Computed values

With r2SCAN, we obtain for CuAsS (P$\bar{3}$m1) (in the CuAsSe lattice) a mean NN distance of 2.341 angstrom and an average distance from the S site to its 4 nearest neighbors of 2.313 angstrom.
Calculations on the platinum lead selenide PtPbSe (Pca2$_1$) (in the PtSnSe lattice) with r2SCAN yield a mean NN distance of 2.584 angstrom and an average distance from the Pb site to its 4 nearest neighbors of 2.716 angstrom.